Calculated properties

At the PBEsol level, the band of the antisymmetric Si-Cl stretch of Cl bonded to Si (one mode per cell) at the reacting site after the step SiCl2(g) → SiCl2* (at the two atoms of one dimer (bare Ge and bare Ge)) on (2×1) Si(001) with H termination everywhere else (2.4 nm² per periodic cell) (remark: not checked against measurements; the product may have lower forms; rough, from few k-points) shows an IR intensity per cell summed over both in-plane directions of 97 km/mol.

At the PBEsol level, the band of the antisymmetric Si-O stretch of O bonded to two Si (one mode per cell) at the reacting site after the step O-SiHCl2* + H2O → O-SiHCl(OH)* + HCl (earlier: SiHCl3 binds at O-H and loses Cl as HCl) on amorphous SiO2 surface carrying 4.1 × 10¹⁴ OH/cm² (1.5 nm² per periodic cell) (remark: not checked against measurements; one small patch, and a learned potential made the glass; the product may have lower forms; rough, from few k-points) shows an IR intensity per cell summed over both in-plane directions of 270 km/mol.

At the PBEsol level, the band of the scissor of NH2 bonded to Si (7 modes per cell) at the reacting site before the step N-H* + MoCl5 → N-MoCl4* + HCl on β-Si3N4(0001) functionalized with NH2 at 6.0/nm² and NH at 6.0/nm² (1.5 nm² per periodic cell) (remark: not checked against measurements) shows an integrated IR absorption intensity per cell, polarised along the surface normal of 200 km/mol.

According to rev-vdW-DF2, the band of the bend of OH bonded to two Al (the highest in wavenumber of 4 such; one mode per cell) at the reacting site after the step O-H* + MoOCl4 → O-MoOCl3* + HCl on hydroxylated α-Al2O3(0001) surface with 15.3 bridging OH groups per nm² (1.4 nm² per periodic cell) (remark: not checked against measurements; the product may have lower forms) has an integrated IR absorption intensity per cell, polarised along the surface normal of 17 km/mol.